{"formula": "tetragonal Ag₂CrF₆", "sg": "P4₂/mnm, No. 136", "xc": "r2SCAN+U", "magnetic moment [μB/atom]": 0.2}
{"formula": "rhombohedral Ba₃LaSb₃", "sg": "R3c, No. 161", "xc": "r2SCAN+rVV10", "magnetic moment [μB/atom]": 0.0}
{"formula": "hexagonal UGa₂", "sg": "P6/mmm, No. 191", "xc": "r2SCAN", "magnetic moment [μB/atom]": 0.0, "experimental value": "saturation moment per atom = 0.903 μB (hexagonal, single crystal, 4.2 K, easy direction)"}
{"formula": "orthorhombic YMnCo₄", "sg": "Cmmm, No. 65", "xc": "r2SCAN", "magnetic moment [μB/atom]": 1.6}
{"formula": "tetragonal TlAg₅Se₃", "sg": "P4/mbm, No. 127", "xc": "r2SCAN+rVV10", "magnetic moment [μB/atom]": 0.0}
{"formula": "orthorhombic RbZn₄Sb₄", "sg": "Cmmm, No. 65", "xc": "r2SCAN+rVV10", "magnetic moment [μB/atom]": 0.0}
{"formula": "triclinic Zn₃Sn₇", "sg": "P1̄, No. 2", "xc": "r2SCAN", "magnetic moment [μB/atom]": 0.0}
{"formula": "h-HfRuP", "xc": "r2SCAN", "magnetic moment [μB/atom]": 0.0}
{"formula": "cubic Th₃Sc", "sg": "Pm3̄m, No. 221", "xc": "r2SCAN", "magnetic moment [μB/atom]": 0.0}
{"formula": "hexagonal gallium selenide", "sg": "P6̄m2, No. 187", "xc": "PBE", "magnetic moment [μB/atom]": 0.0}
{"formula": "Be5O2N2", "sg": "P-4m2", "xc": "PBE", "magnetic moment [μB/atom]": 0.0}
{"formula": "orthorhombic ditellurium bromide", "sg": "Cmmm, No. 65", "xc": "rev-vdW-DF2", "magnetic moment [μB/atom]": 0.0}
{"formula": "tetragonal lanthanum gallate", "sg": "I4/mcm, No. 140", "xc": "r2SCAN", "magnetic moment [μB/atom]": 0.0}
{"formula": "NaMo4O6", "sg": "P4/mbm", "xc": "r2SCAN", "magnetic moment [μB/atom]": 0.0}
{"formula": "trigonal Cs₃Rb₄Na₂As₃", "sg": "P3̄m1, No. 164", "xc": "r2SCAN+rVV10", "magnetic moment [μB/atom]": 0.0}
{"formula": "Zr3N4", "sg": "P63", "xc": "PBE", "magnetic moment [μB/atom]": 0.0}
{"formula": "monoclinic Tl₂Sn₃Se₄", "sg": "Cm, No. 8", "xc": "r2SCAN", "magnetic moment [μB/atom]": 0.0}
{"formula": "triclinic NaF₂(BF₄)", "sg": "P1̄, No. 2", "xc": "r2SCAN", "magnetic moment [μB/atom]": 0.0}
{"formula": "hexagonal CsTlO₂", "sg": "P6₃/mmc, No. 194", "xc": "r2SCAN+rVV10", "magnetic moment [μB/atom]": 0.0}
{"formula": "rock-salt SrSe", "sg": "Fm-3m", "xc": "r2SCAN", "magnetic moment [μB/atom]": 0.0}
{"formula": "monoclinic ordered LiIn₀.₅Ga₀.₅S₂", "sg": "Pc, No. 7", "xc": "r2SCAN+rVV10", "magnetic moment [μB/atom]": 0.0}
{"formula": "tetragonal VWPt₂", "sg": "P4/mmm, No. 123", "xc": "r2SCAN", "magnetic moment [μB/atom]": 0.2}
{"formula": "tetragonal cerium phosphate", "sg": "I4₁/a, No. 88", "xc": "r2SCAN+U", "remark": "the magnetic order is undecided", "magnetic moment [μB/atom]": 0.2}
{"formula": "hexagonal ordered Ba₀.₅Ca₀.₅O", "sg": "P6₃/mmc, No. 194", "xc": "PBE", "magnetic moment [μB/atom]": 0.0}
{"formula": "trigonal Li₅TlO₃", "sg": "P3m1, No. 156", "xc": "r2SCANh", "magnetic moment [μB/atom]": 0.0}
{"formula": "tetragonal TlCu₂S₂", "sg": "I4/mmm, No. 139", "xc": "r2SCAN+rVV10", "magnetic moment [μB/atom]": 0.0}
{"formula": "CuHgSeBr", "sg": "Pmma", "xc": "r2SCAN+rVV10", "magnetic moment [μB/atom]": 0.0}
{"formula": "tetragonal Th₄UC₅", "sg": "I4/m, No. 87", "xc": "r2SCAN", "magnetic moment [μB/atom]": 0.1}
{"formula": "BaCuSeF", "sg": "P4/nmm", "xc": "r2SCANh", "magnetic moment [μB/atom]": 0.0}
{"formula": "Ca6LaCu3", "sg": "P63mc", "xc": "PBE", "magnetic moment [μB/atom]": 0.0}
{"formula": "cubic CsBa₃SiCl₃", "sg": "Pm3̄m, No. 221", "xc": "r2SCAN", "magnetic moment [μB/atom]": 0.0}
{"formula": "BiSbS3", "sg": "Pnma", "xc": "r2SCAN+rVV10", "magnetic moment [μB/atom]": 0.0}